Simulation summary

When Sr5Pd2Au [I4/mcm, No. 140] is calculated with r2SCAN meta-GGA, the states at Fermi level with spin-orbit coupling is 0.64 per eV per atom.
When Ti4Mo3Cu [Pmmm, No. 47] is calculated with r2SCAN meta-GGA, the interband ε2 (3 eV) is 18 and the interband ε2 (5 eV) is 11.
When Rb2La2PuO6 [C2/m, No. 12] is calculated with r2SCAN meta-GGA, the site moments (Pu) is 3.54 μB.
We ran HSE06 hybrid DFT on Ce2PmSmN4 [P2/m, No. 10] (remark: 4f levels left out) and found that its theoretical band gap is 0.0 eV.
When Y2Mg2Cu3 [C2/m, No. 12] is calculated with r2SCAN meta-GGA, the plasma frequency is 3.01 eV, the rms Fermi velocity is 3.83 ×10⁵ m/s, the resistivity times mean free path is 22.5 ×10⁻¹⁶ Ω m², the lowest plasma frequency is 2.44 eV, the highest plasma frequency is 3.66 eV and the resistivity times mean free path along best axis is 16.2 ×10⁻¹⁶ Ω m².
When AgSn2Sb [R-3m, No. 166] is calculated with r2SCAN+rVV10, the states at Fermi level with spin-orbit coupling is 0.39 per eV per atom.
We ran r2SCAN+rVV10 on Rb3YTh2Te6 [C2/m, No. 12] and found that its states at the Fermi level is 0.55 per eV per atom.
We ran r2SCAN+U on Co2O3 [Pbca, No. 61] and found that its bulk over shear modulus is 1.57, its longitudinal sound speed is 8.84 km/s, its transverse sound speed is 5.19 km/s, its mean sound speed is 5.75 km/s, its Debye temperature is 844 K and its minimum lattice thermal conductivity is 2.6 W/(m K).
When TiPd2Ag [P4/mmm, No. 123] is calculated with r2SCAN meta-GGA, the states at the Fermi level per eV per atom of its element (Ti 3d) is 1.29, the states at the Fermi level per eV per atom of its element (Pd 4d) is 0.18 and the states at the Fermi level per eV per atom of its element (Ag 4d) is 0.035.
We ran r2SCAN meta-GGA on CdSiAsP [I2_12_12_1, No. 24] and found that its formation energy is -0.2 eV/atom.
We ran r2SCAN meta-GGA on La5AuGe2 [I4/mcm, No. 140] and found that its states at the Fermi level per eV per atom of its element (La 5d) is 0.70, its states at the Fermi level per eV per atom of its element (La 4f) is 0.10, its states at the Fermi level per eV per atom of its element (Au 5d) is 0.042, its states at the Fermi level per eV per atom of its element (Ge 4s) is 0.021 and its states at the Fermi level per eV per atom of its element (Ge 4p) is 0.17.
We ran r2SCAN meta-GGA on Pt2ScO6 [P-31m] and found that its absorption of a small sphere in water (400 to 700 nm) is 4.0 μm²/μm³ and its absorption of a small sphere in water (700 to 1350 nm) is 4.6 μm²/μm³.